Calculated properties

We ran DFT-r2SCAN on P substituting for Si (site 9 of 11) in Ge4Si11C in Pm (1 in 22) and found that its lattice constant a is 6.556 Å, its length of lattice vector b is 3.803 Å, its length of lattice vector c is 12.52 Å, its average distance from the dopant site to its 4 nearest neighbors is 2.325 Å and its ΔV/V (per-atom volumes) is -0.709 %.

When the point defect Si_N (site 1 of 3) in YSc3In2N6 in C2, No. 5 (1 in 18) is calculated with DFT-PBEsol, the substitutional energy is 5.3 eV.